[PBE+D3(BJ)] InSe, free-standing 2D crystal: ionization energy = 5.44 eV
[r2SCAN+D4] chloromagnesite (MgCl2), free-standing 2D crystal, 1-layer-thick film: ionization energy = 8.63 eV
[rev-vdW-DF2] orthorhombic Sn2MgO3 in No. 67, free-standing 2D crystal, 2-layer: ionization energy = 4.37 eV
[vdW-DF] rhombohedral Mo3WS4Se4 in No. 160, free-standing 2D crystal, 2-layer (remark: doubtful): ionization energy = 4.62 eV
[GGA-PBEsol] rhombohedral GaAlSb2 in No. 160, (11-20)-oriented surface, 13.2 Å thick: ionization energy = 4.69 eV
[GGA-PBEsol] Sr2PbO4-type Cd2SnO4, (010)-oriented surface, 5.0 Å thick: ionization energy = 5.71 eV
[LAK] MgTe, slab model of the (11-20) surface, film thickness ~9 Å: ionization energy = 6.21 eV
[GGA-PBE] wurtzite AlP in P63mc, (10-10) surface, 13.4 Å film: ionization energy = 5.70 eV
[GGA-PBE] tetragonal Cs2PdI6 in No. 139, (100)-oriented surface, 13.8 Å thick: ionization energy = 5.89 eV
[GGA-PBEsol] trigonal LiAlS2 in No. 156, (11-20)-oriented surface, 9.4 Å thick: ionization energy = 6.00 eV
[PBE0@PBE] triclinic O3I in No. 2, free-standing 2D crystal, 2-layer: ionization energy = 9.60 eV
[r2SCAN+rVV10] 6R-PbI2 in No. 166, free-standing 2D crystal, 1-layer-thick film: ionization energy = 6.61 eV